DFT results

We ran rev-vdW-DF2 on the reaction SiH3N(CH3)2* → N(CH3)2* + SiH3* on Si-terminated PtSi(011) (axes b < a < c) precovered with 3.8 PF3 per nm² (1.58 nm² cell) (remark: this method missed its lab check on clean surfaces' barriers; the layer rearranges into a lower form than its reference; the barrier may be far too high, as the path may not begin at the reactant's lowest pose; counts from the reactant's rearranged layer; the top may be too high, as its layer is in a higher form than the reactant's) and found that its activation energy from the adsorbed reactant is 1.14 eV.
We ran rev-vdW-DF2 on the reaction RhCl(PF3)2* → RhCl(PF3)* + PF3* on Rh(111) precovered with 11.4 Al per nm² (1.57 nm² cell) (remark: this method missed its lab check on clean surfaces' barriers; the surface itself rearranges; the layer rearranges into a lower form than its reference; an adsorbed state may be short-lived; it may split as it lands; counts from the reactant's rearranged layer; the top may be too high, as its layer is in a higher form than the reactant's; the search may have missed a lower arrangement of the layer) and found that its activation energy from the adsorbed reactant is 1.11 eV.
When the reaction CHC* → CH* + C* on Ir(100) is calculated with RPBE//rev-vdW-DF2, the activation energy from the adsorbed reactant is 1.35 eV.
We ran optB88-vdW//rev-vdW-DF2 on the elementary step SiH₃CH₃* ⟶ CH₃* + SiH₃* on Mo₃Si(110) (Si termination) precovered with 3.7 N(CH₃)₂/nm² (1.35 nm² cell) (remark: the same calculation in rev-vdW-DF2 missed its lab check on clean surfaces' barriers; the layer rearranges into a higher form than its reference, and a lower one may exist; the search may have missed a lower arrangement of the layer) and found that its activation energy from the adsorbed reactant is 1.36 eV, its activation energy of the reverse reaction from the separately adsorbed products is 0.57 eV, its ETS relative to the gas-phase reactant is 0.28 eV and its change in transition-state energy from the clean surface, with both energies relative to the gas is 0.62 eV.
We ran rev-vdW-DF2 on Ru(CH₃CH(CH₂)CH₃)F₄* ⟶ Ru(CH₃C(CH₂)CH₃)F₄* + H* on the (110) surface of RuAl terminated by Al and Ru (remark: this method missed its lab check) and found that its activation energy from the adsorbed reactant is 0.77 eV.
We ran optB88-vdW//rev-vdW-DF2 on the reaction Si2H6* → 2 SiH3* on Si-terminated TaSi2(10-12) precovered with 9.2 Cl per nm² (1.53 nm² cell) (remark: the same calculation in rev-vdW-DF2 missed its lab check on clean surfaces' barriers; the surface itself rearranges; the layer rearranges into a lower form than its reference; it may split as it lands; the layer has a lower arrangement that the search missed; counts from the reactant's rearranged layer; the top may be too high, as its layer is in a higher form than the reactant's; may include a further rebuilding of the surface; the layer is metastable; only an estimate, as no saddle converged) and found that its activation energy from the adsorbed reactant is 2.93 eV.
When the elementary step Al(CH₃)₃Cl* + * → Al(CH₃)₃* + Cl* on Ni₂Al₃(101̄1) with Al termination is calculated with rev-vdW-DF2 (remark: this method missed its lab check; the saddle has no imaginary mode on a rigid slab; an earlier saddle may be higher), the activation energy from the adsorbed reactant is 0.14 eV.
We ran rev-vdW-DF2 on the reaction CHCN* → CH* + CN* on Co/Si-terminated CoSi2(110) (remark: this method missed its lab check; the barrier may be too low, as DFT didn't follow the whole path) and found that its activation energy from the adsorbed reactant is 1.22 eV.
We ran optB88-vdW//rev-vdW-DF2 on the reaction SiH2SiH2* → 2 SiH2* on Si-terminated ZrSi2(021) (axes c < a < b) (remark: the same calculation in rev-vdW-DF2 missed its lab check; a much lower path may exist) and found that its activation energy from the adsorbed reactant is 1.61 eV.
When the elementary step Ti(HBr)NBr* → TiNBr* + HBr* on TiN(100) with mixed N/Ti termination is calculated with rev-vdW-DF2 (remark: this method missed its lab check; freeing the products takes more than this barrier; a reactant or product has no intact minimum), the activation energy from the adsorbed reactant is 0.29 eV.
We ran RPBE//rev-vdW-DF2 on the reaction MoO2(acac)2* → MoO2(acac)* + acac* on Mo(110) precovered with 14.3 Zn per nm² (1.75 nm² cell, acac: acetylacetonate) (remark: DFT didn't follow the whole path; the reactant is unbound in this method, so this means little) and found that its activation energy from the adsorbed reactant is 1.20 eV.
When the reaction Hf(NH)F2* → Hf(NH)F* + F* on Hf/N-terminated HfN(100) is calculated with RPBE//rev-vdW-DF2, the activation energy from the adsorbed reactant is 1.09 eV.
When the reaction SiHCl3* → SiHCl2* + Cl* on Co/Si-terminated CoSi(100) precovered with 1.3 iPr-amd per nm² (1.56 nm² cell, iPr-amd: N,N'-diisopropylacetamidinate) is calculated with RPBE//rev-vdW-DF2 (remark: the saddle is mainly another motion than the bond's breaking; the reactant is unbound in this method, so this means little), the activation energy from the adsorbed reactant is 0.28 eV.
We ran RPBE//rev-vdW-DF2 on the reaction CH3CHNCH3* → CH3CNCH3* + H* on Ni/Si-terminated NiSi(010) (axes b < a < c) and found that its activation energy from the adsorbed reactant is 0.69 eV and its ETS relative to the gas-phase reactant is -0.38 eV.
We ran rev-vdW-DF2 on the reaction Ti(CH3)Cl3* → TiCl3* + CH3* on Al-terminated γ-TiAl(110) precovered with 3.7 CH3CH(CH2)CH3 per nm² (1.37 nm² cell) (remark: this method missed its lab check on clean surfaces' barriers; the layer rearranges into a higher form than its reference, and a lower one may exist; the saddle has no imaginary mode on a rigid slab; may include a further rebuilding of the surface) and found that its activation energy from the adsorbed reactant is 0.66 eV.
We ran rev-vdW-DF2 on the reaction Ni(CH2CHCH2)(Cp)* → Ni(CH2CHCH)(Cp)* + H* on Al/Ni-terminated NiAl(110) precovered with 12.8 Al per nm² (0.94 nm² cell) (remark: this method missed its lab check on clean surfaces' barriers; the surface itself rearranges) and found that its activation energy from the adsorbed reactant is 0.95 eV and its ETS relative to the gas-phase reactant is -1.01 eV.
When N₂H₄* → 2 NH₂* on Cp-precovered Ru(101̄5) (1.8 Cp/nm²) (1.69 nm² cell) is calculated with r2SCAN+rVV10//rev-vdW-DF2 (remark: the same calculation in rev-vdW-DF2 missed its lab check on clean surfaces' barriers), the activation energy from the adsorbed reactant is 0.32 eV and the activation energy of the reverse reaction from the separately adsorbed products is 2.83 eV.
We ran r2SCAN+rVV10//rev-vdW-DF2 on the dissociation of adsorbed SiIN(CH₃)₂ into adsorbed SiN(CH₃)₂ and I on the Si/Ti-terminated Ti₅Si₃(0001) surface (remark: the same calculation in rev-vdW-DF2 missed its lab check; run without spin, with rev-vdW-DF2's change with spin added; the program warned about an electronic state) and found that its activation energy from the adsorbed reactant is 1.08 eV.
We ran rev-vdW-DF2 on the reaction SiH3N(CH3)2* → N(CH3)2* + SiH3* on Ru/Si-terminated CsCl-type RuSi(110) precovered with 7.2 Cl per nm² (0.97 nm² cell) (remark: this method missed its lab check on clean surfaces' barriers; the surface itself rearranges; the layer rearranges into a higher form than its reference, and a lower one may exist; the barrier may be too high, as the path starts above the reactants' lowest state; only an estimate, as no saddle converged) and found that its activation energy from the adsorbed reactant is 2.85 eV.
When the elementary step CH₃I* → CH₃* + I* on the Al/Cu-terminated η2-CuAl(001) surface, with cell axes ordered b < c < a is calculated with optB88-vdW//rev-vdW-DF2 (remark: the same calculation in rev-vdW-DF2 missed its lab check), the activation energy from the adsorbed reactant is 0.42 eV and the ETS relative to the gas-phase reactant is -0.23 eV.
When the reaction Rh(acac)2* → Rh(acac)* + acac* on Al/Rh-terminated RhAl(110) (acac: acetylacetonate) is calculated with r2SCAN+rVV10//rev-vdW-DF2 (remark: the same calculation in rev-vdW-DF2 missed its lab check; the barrier may be too low, as DFT didn't follow the whole path; the barrier may be far too high, as the path may not begin at the reactant's lowest pose), the activation energy from the adsorbed reactant is 1.08 eV.
When the reaction Ni(EtCp)2* → Ni(EtCp)* + (EtCp)* on Ni(111) is calculated with rev-vdW-DF2 (remark: this method missed its lab check; only an estimate, as no saddle converged), the activation energy from the adsorbed reactant is 0.51 eV and the ETS relative to the gas-phase reactant is -1.50 eV.
We ran rev-vdW-DF2 on SiH₂Cl₂(ads) → SiH₂Cl(ads) + Cl(ads) on Si-terminated NiSi₂(111), PF₃-precovered at 1.7 nm⁻² (1.15 nm² cell) (remark: this method missed its lab check on clean surfaces' barriers; an adsorbed state may be short-lived; only an estimate, as no saddle converged) and found that its activation energy from the adsorbed reactant is 0.50 eV and its activation energy of the reverse reaction from the separately adsorbed products is 1.53 eV.
We ran RPBE//rev-vdW-DF2 on the elementary step Al(CH₃)BrCl* → Al(CH₃)Br* + Cl* on D0₂₃-type ZrAl₃(110) with Al termination and found that its activation energy from the adsorbed reactant is 0.13 eV and its ETS relative to the gas-phase reactant is -1.01 eV.
We ran RPBE//rev-vdW-DF2 on the reaction Al(CH3)3* → Al(CH3)2* + CH3* on Al-terminated θ-CuAl2(001) precovered with 2.2 Me-amd per nm² (1.83 nm² cell, Me-amd: N,N'-dimethylacetamidinate) (remark: the layer has a lower arrangement that the search missed; the reactant is unbound in this method, so this means little) and found that its activation energy from the adsorbed reactant is 0.43 eV.
When the elementary step CH₂NH₂* + * → CH₂NH* + H* on Mo₅Si₃(110) with Si termination is calculated with optB88-vdW//rev-vdW-DF2 (remark: the same calculation in rev-vdW-DF2 missed its lab check), the activation energy from the adsorbed reactant is 1.06 eV.